Simulation summary

Rb2Ca(CO3)2 (R-3m) | r²SCAN | ab-plane effective electron mass 0.72 mₑ | electron mass parallel to the c-axis 1.5 mₑ